Computed values

At the LAK on r2SCAN geometries level, an O atom (bonded to 1 In and 2 Ga; 3.05 Å from the defect) at interstitial H (charge -1; as H on metal; nearest metals Ga at 1.6 Å, In at 2.3 Å, Zn at 2.7 Å, Ga at 3.0 Å and Ga at 3.0 Å) in amorphous InGaZnO<sub>4</sub> with a low mass density of 4.75 g cm⁻³ (remark: such values missed their lab check; a learned potential made the glass; usually not the lowest form at this charge; includes a lasting rearrangement of the glass) shows a C_Q(¹⁷O) of 4.89 MHz.